When HfTaC<sub>2</sub> [R-3m, #166] is calculated with the RPA on formation and cohesion (on r2SCAN's orbitals), the random-phase-approximation (RPA) formation energy is -0.94 eV/atom and the RPA cohesive energy is 8.10 eV/atom.